First-principles data

crystal	space group	functional	calculated band-gap energy [eV]
Ba3In2Zn	P4/mmm, tetragonal	HISS+SOC	0.00